DFT results

r2SCAN predicts that In at the Σ17 (530)[001] symmetric tilt grain boundary in bcc Mo (substituting for Mo 0.5 Å from the boundary plane, one solute atom per 0.87 nm²) (remark: this method missed its lab check) has an energy change on moving the solute from a substitutional site in bulk Mo to the segregation site of -0.32 eV.